Calculated properties

compound	symmetry	method	result
Ba2ZnIn4Ga3	P-4m2, tetragonal	r2SCAN	interband imaginary permittivity ε″ at 3 eV 15; interband imaginary permittivity ε″ at 5 eV 4.5
C8H20Br4N2Pb	P21/c	r2SCAN+rVV10	bulk modulus B0 14 GPa
NiFe(BO3)2	R-3, rhombohedral	r2SCAN+U	resistivity × MFP, worst axis 42.9 ×10⁻¹⁶ Ω m²; degree of spin polarization of the current 100 %
La6TeO12	R-3	r2SCAN shifted to the HSE06 gap	RI (long-wavelength limit) 1.96; ε_inf 3.85; optical constant n at 589 nm 2.00; Δn(λ → ∞) 0.014; birefringence at 589 nm 0.014; Abbe number 39
La2ScZrP4	P2/m, monoclinic	r2SCAN	La-5d N(EF) per eV per La atom 0.28; La-4f N(EF) per eV per La atom 0.061; Sc-3d N(EF) per eV per Sc atom 0.24; Zr-4d N(EF) per eV per Zr atom 0.51; P-3p N(EF) per eV per P atom 0.080
BaMgRhIn2	P4/mmm, tetragonal	r2SCAN	nearest-neighbour bond length d(Mg–Rh) 2.54 Å; nearest-neighbour bond length d(Rh–In) 2.59 Å; nearest-neighbour bond length d(Ba–In) 3.63 Å
Ba2ScGeO6	Fm-3m, cubic	HSE06	theoretical bandgap energy 0.0 eV
K3AgAu2Cl9	P-3m1, trigonal	r2SCAN+rVV10	theoretical SOC-corrected band gap 0.00 eV